We ran DFT-HSE06 on a Ni$_\text{Li}$ center in lithium cuprate (Li$_{2}$CuO$_{2}$) (space group C2/m, #12) (1 of 12 replaced) (remark: doubtful) and found that its calculated maximum bandgap in the neighbourhood of the Fermi energy is 1.321 eV.
When a neutral V$_\text{C}$ center (next to 1 Hf and 5 Ta) in C$_{4}$HfTa$_{3}$ (space group Cmmm, #65) (32-atom cell, chemical potentials of the pure elements) is calculated with r²SCAN+D3(BJ)-ATM, the energy of formation is 0.9 eV.